DFT results

cesium potassium silver antimonide (CsKAgSb) in P2$_1$/m, neutral vacancy on the Sb sublattice, 32-atom cell by DFT-LDA (remark: doubtful) -> total magnetic moment per cell 0.241 Bohr magnetons, largest local spin magnetic moment μ$_{spin}$ 0.008 Bohr magnetons
intermetallic LaRuSn in C2/m, neutral Ru self-interstitial, 36-atom cell by hybrid DFT (HSE06) -> average DOS within approximately ±0.4 eV of the Fermi level 0.413 states/eV per atom
ZrHfCN in P3m1 by DFT (PBEsol) -> average DOS within approximately ±0.4 eV of the Fermi level 0.254 states/eV per atom
Rb2MnI6 in Fm-3m, (111) surface, 6.4 Å film by hybrid DFT (HSE06) -> CBM depth below vacuum 5.61 eV
WTi$_4$C$_4$N in R$\bar{3}$m, neutral vacancy on the W sublattice, 40-atom cell by DFT (PBEsol) -> average DOS within approximately ±0.4 eV of the Fermi level 0.276 states/eV per atom
Al$_2$Ga$_2$InYN$_6$ in C2 by SevenNet-l3i5+D3(BJ) (machine-learned potential) -> v$_t$ (polycrystal) 3.327 km/s, θ$_D$ from elastic constants 475.3 K
Y$_6$As$_2$PTe$_3$ in P$\bar{1}$, Cl dopant on a Te site (site 2 of 2), 1 in 9 by r2SCAN+SOC (remark: doubtful: it includes the strain energy of another functional's geometry) -> substitutional energy 0.03 eV
enargite-type Cu$_3$SbS$_4$, Pb dopant on a Sb site, 1 in 4 by HISS -> average DOS within approximately ±0.4 eV of the Fermi level 0.229 states/eV per atom
Zr2NbPd in P4/mmm, (110) surface, 7.1 Å film by HISS -> average DOS within approximately ±0.2 eV of the Fermi level 0.961 states/eV per atom
Co$_2$ZrBSi in I4mm, Zn dopant on a Co site, 1 in 10 by hybrid DFT (HSE06) -> substitutional energy 1.36 eV
intermetallic BaCa$_2$Mg$_2$In$_2$ in R$\bar{3}$m, Sn dopant on an In site, 1 in 8 by hybrid DFT (HSE06) -> average DOS within approximately ±0.4 eV of the Fermi level 0.342 states/eV per atom
TiAl3-type Pd$_3$Ta, Ti dopant on a Ta site, 1 in 9 by DFT (r2SCAN) -> a 3.895 angstrom, unit-cell edge length c 7.987 angstrom, average of the 12 shortest interatomic distances from the doping site 2.779 angstrom, lattice volume change on a per-atom basis -0.245 %
O3-lithium chromite, N dopant on an O site, 1 in 14 by hybrid DFT (HSE06) (remark: not the ground state) -> computed HOMO-LUMO gap 2.162 eV, total magnetic moment per cell 20 Bohr magnetons, largest local spin magnetic moment μ$_{spin}$ 2.873 Bohr magnetons
hafnium molybdenum sulfide (HfMo$_2$S$_6$) in P$\bar{3}$1m by DFT-LDA -> average DOS within approximately ±0.4 eV of the Fermi level 0.539 states/eV per atom
tin lead silicide (SnPb$_4$Si) in Cm by SevenNet-l3i5 (machine-learned potential) (remark: doubtful: it relaxed to a cell whose proportions differ from the given one's by over 8%) -> Hill-averaged shear modulus G$_H$ 3.84 GPa, aggregate Young's modulus Y (VRH) 11.07 GPa, frequency of the highest optical mode at Γ in the computed cell 269.8 1/cm, ν$_H$ 0.442, isotropic aggregate V$_P$ 2.288 km/s, v$_t$ (polycrystal) 0.739 km/s
(100)-oriented intermetallic V$_3$Ru$_4$Ni surface in I4/mmm, 8.4 Å film by r2SCAN+rVV10 -> work function 4.93 eV